Computed values

Task: estimate the PBEsol result for ScInAlN3 (P3m1).
Answer: lowest optical phonon at the zone centre (negative if imaginary) 131.9 cm⁻¹, mean electronic relative permittivity 8.224, long-wavelength refractive index (mean over directions) 2.868 and birefringence (extraordinary less ordinary index) -0.004

Q: What does PET-OMat-S (machine-learned potential) give for ordered PbSe$_{0.8}$Te$_{0.2}$ (No. 12)?
A: The lowest optical phonon at the zone centre (negative if imaginary) is 19.05 cm⁻¹.

Task: estimate the PET-OMat-S+D3(BJ) (machine-learned potential) result for In5GaTe3Se3 (Cm).
Answer: lowest optical phonon at the zone centre (negative if imaginary) 30.45 cm⁻¹

Task: estimate the PET-OMat-S (machine-learned potential) result for NiCoFe$_2$ (No. 63).
Answer: lowest optical phonon at the zone centre (negative if imaginary) 94.94 cm⁻¹

Q: What does MACE-MPA-0+D3(BJ) (machine-learned potential) give for Pt$_2$SnS$_3$Se$_3$ (No. 8)?
A: The lowest optical phonon at the zone centre (negative if imaginary) is 58.72 cm⁻¹.

Q: What does r2SCAN+D4 give for ordered InSe$_{0.5}$S$_{0.5}$ (No. 164)?
A: The lowest optical phonon at the zone centre (negative if imaginary) is 18.04 cm⁻¹.

Q: What does PBEsol give for AlCoFe$_2$ (No. 123)?
A: The lowest optical phonon at the zone centre (negative if imaginary) is 147.6 cm⁻¹.

Q: What does LDA give for Sn$_2$Si$_3$C$_2$Ge$_3$ (No. 160)?
A: The lowest optical phonon at the zone centre (negative if imaginary) is 31.29 cm⁻¹.

Task: estimate the PET-MAD-S 1.6 (machine-learned potential) result for WNbGe$_2$Si$_2$ (No. 12).
Answer: lowest optical phonon at the zone centre (negative if imaginary) 154.2 cm⁻¹

Q: What does MACE-MPA-0 (machine-learned potential) give for NiAgCu2 (P-3m1)?
A: The lowest optical phonon at the zone centre (negative if imaginary) is 56.51 cm⁻¹.

Task: estimate the SevenNet-l3i5 (machine-learned potential) result for PtCo$_2$Ir (No. 119).
Answer: lowest optical phonon at the zone centre (negative if imaginary) 108.8 cm⁻¹

Task: estimate the PET-OMat-S (machine-learned potential) result for CsInTe3 (P21/c).
Answer: lowest optical phonon at the zone centre (negative if imaginary) 13.09 cm⁻¹